Calculated properties

When MnB (Pnma) is measured, the saturation moment per atom is 0.96 μB (0 K). With DFT-PBEsol, we obtain for FeB-type MnB a net spin moment of 0.87 μ_B/atom. Calculations on BaCoNi3O8 in R-3m, #166 (lattice fixed to that of CaCoNi3O8) with WC yield a net spin moment of 0.07 μ_B/atom. Calculations on CsCN in Pmmn, #59 with hybrid DFT (HSE06) yield a bulk modulus B of 12 GPa. With hybrid DFT (HSE06), we obtain for Sr2GeTe4 in P21/m, #11 (lattice fixed to that of Ba2GeTe4) a calculated direct gap Eg,dir of 1.149 eV. Calculations on NbTe4 in P4/mcc (+2.25% uniaxial strain along [001]) with TM yield an E(ε) − E(0) of 3.630 meV per atom and a longitudinal stress in uniaxial tension (+) or compression (−) of 1.969 GPa. With DFT (r2SCAN), we obtain for SrTiSb in I4/mmm, #139 a mean atomic volume of 27.7 Å^3/atom. Calculations on ZrTa2C3 in I4/mmm, #139 (uniaxially strained by +2.4% along [100]) with DFT (r2SCAN) yield a density of states within about 0.2 eV of the Fermi energy of 0.291 states/eV per atom, an E(ε) − E(0) of 9.492 meV per atom and a longitudinal stress in uniaxial tension (+) or compression (−) of 10.57 GPa. With hybrid DFT (HSE06), we obtain for HfZrN2O in I4mm, #107 (lattice fixed to that of HfTiN2O) a calculated band gap of 2.73 eV. Calculations on C5H5NO3S in P21/c, #14 (6 GPa) with rVV10 (remark: without LO-TO splitting) yield a maximum zone-center phonon frequency (no LO-TO splitting) of 3246 cm-1. Calculations on NiCu3Al8 in C222, #21 (12 GPa) with DFT-PBEsol yield a mean atomic volume of 13.1 Å^3/atom. With r2SCAN-L, we obtain for Ir3RuO8 in Immm, #71 (uniaxially strained by +3% along [100]) a density of states within about 0.4 eV of the Fermi energy of 0.488 states/eV per atom. Calculations on Rb4HfSe4 in I-42m, #121 with hybrid DFT (HSE06) (remark: doubtful: two programs disagree under PBEsol) yield a lattice parameter c of 13.92 Å. With DFT (r2SCAN), we obtain for Sb2CrO2S3 in I4/mmm, #139 (in the ferromagnetic phase) a calculated band gap of 0.00 eV. With RPA@PBEsol, we obtain for MnFeRhGe in F-43m, #216 (remark: doubtful: it includes the strain energy of another functional's geometry) an enthalpy of formation of -0.27 eV/atom. With hybrid DFT (HSE06), we obtain for NbPt2Ni in I4/mmm a mean atomic volume of 14.4 Å^3/atom. Calculations on ullmannite-type IrBiSe (uniaxially strained by +0.8% along [111]) with WC yield a calculated direct gap Eg,dir of 1.007 eV. Calculations on LiMgBN2 in I-4m2, #119 with DFT (LDA) yield an electron effective mass of 0.47 mₑ. With DFT (r2SCAN), we obtain for In2AlPAs2 in Imm2 a calculated direct gap Eg,dir of 1.011 eV. With hybrid DFT (HSE06), we obtain for BeCdGeO4 in I-4, #82 an electron effective mass of 0.35 mₑ. Calculations on LiBa4Nb3O12 in Im-3m, #229 with WC yield a calculated band gap of 2.51 eV. With PET-OMat-S (machine-learned potential), we obtain for β-Li3PO4 in Pmn21, #31 (uniaxially strained by -1% along [100]) an E(ε) − E(0) of 0.306 meV per atom and a longitudinal stress in uniaxial tension (+) or compression (−) of -1.016 GPa. With DFT-PBEsol, we obtain for Mg2ZnCdO4 in C2/m, #12 a bulk modulus B of 158 GPa. Calculations on PbGeSi4N8 in I-4, #82 with GFN1-xTB (tight binding) yield an electron effective mass of 0.85 mₑ. With DFT-PBEsol, we obtain for NdNi4Sn in Cmmm, #65 a density of states within about 0.2 eV of the Fermi energy of 1.858 states/eV per atom, a spin polarization ratio near the Fermi energy of 61.98 % and a max. atomic spin moment ms of 2.969 μB.